When N occupying the oxygen site in underdense a-InGaZnO$_4$ (ρ = 4.75 g cm⁻³) (on a host O site, original nearest neighbours Ga (1.86 Å), Ga (1.89 Å) and In (2.23 Å)) is calculated with DD-PBE0 (remark: a learned potential made the glass; not checked against measurements, and a related check on crystals missed; a single hole may be bound too weakly; one site in one model; includes a lasting rearrangement of the glass), the effective correlation energy U is -0.45 eV.